formula & space group & case & theory & result \\
\hline
Hf$_2$ZrS$_6$ & C2/m & 2D sheet, 1 layer & HSE06@PBE & E$_{vac}$ − E$_{VBM}$ 6.90 eV \\
tetragonal BaO$_2$(0 0 1) surface & - & 3.5 Å film & PBE & computed min. direct gap 2.938 eV \\
bcc In(0 0 1) surface & - & 17.2 Å film & PBEsol & near-Fermi-level density of states (DOS, window half-width ≈ 0.2 eV) 0.483 states/eV per atom \\
Ni$_2$GaAs(1 0 0) surface & Pmn2$_1$ & 3.4 Å film & PBE & workfunction 4.51 eV \\